r2SCAN+rVV10 run on boron carbide (No. 8) finished: shear modulus = 212 GPa, Young's modulus = 494 GPa [measured: B4C (R-3m): shear modulus 197.3 GPa (ceramic, 298 K, ultrasonic), Young's modulus 448 GPa (ceramic, hot pressed)]
r2SCAN run on Ti4MoIr3 (I4/mmm), (116) surface finished: surface energy = 2.59 J/m²